DFT results

MgTa5O12 (No. 5), on the lattice of MgV5O12 by SOGGA → average DOS within approximately ±0.4 eV of the Fermi level 0.157 states/eV per atom
SnPt3Te8 (No. 164) by r2SCAN-L → average DOS within approximately ±0.4 eV of the Fermi level 0.315 states/eV per atom
HfGa2-type TiAl2 by LAK → average DOS within approximately ±0.4 eV of the Fermi level 0.397 states/eV per atom
Rh4CuZnGa2 (No. 123), P4/mmm order with 100% unlike pairs by DFT (PBEsol) → average DOS within approximately ±0.4 eV of the Fermi level 0.673 states/eV per atom
Cr2TaNbC4 (No. 65) by HISS → average DOS within approximately ±0.4 eV of the Fermi level 0.117 states/eV per atom, near-EF spin polarization 4.99 %, max. atomic spin moment ms 2.624 μB
Zn8S3Se4Te (P4/mmm) by DFT-LDA (remark: doubtful) → average DOS within approximately ±0.4 eV of the Fermi level 0.324 states/eV per atom
Zr8Ru3Pd (No. 123), on the lattice of Ti8Ru3Pd by BLYP → average DOS within approximately ±0.4 eV of the Fermi level 0.631 states/eV per atom
Co3Pt4Cu5 (No. 156), +1.5% uniaxial strain along [11-20] by HISS → average DOS within approximately ±0.4 eV of the Fermi level 0.296 states/eV per atom, near-EF spin polarization 3.35 %, max. atomic spin moment ms 2.423 μB
CuNiO2 (No. 47), +1% uniaxial strain along [010] by HSE06 hybrid DFT → average DOS within approximately ±0.4 eV of the Fermi level 0.197 states/eV per atom
Au7In2Ga2 (C2/m), -1.5% biaxial strain in the (001) plane, other dimensions held by HSE06 hybrid DFT → average DOS within approximately ±0.4 eV of the Fermi level 0.240 states/eV per atom, E(ε) − E(0) 7.365 meV/atom, mean in-plane stress σ∥ (positive = tensile) -4.060 GPa
SnZn2SeS2 (C2/m), on the lattice of SnNi2SeS2 by HSE06 hybrid DFT → average DOS within approximately ±0.4 eV of the Fermi level 0.078 states/eV per atom
Y3Ni4As4 (Immm) by HSEsol → average DOS within approximately ±0.4 eV of the Fermi level 0.328 states/eV per atom